Calculated properties

Task: estimate the HSE06 result for Ti₂CoCu intermetallic [Fm-3m] (remark: doubtful: it includes the strain energy of another functional's geometry).
Answer: heat of formation -0.02 eV atom⁻¹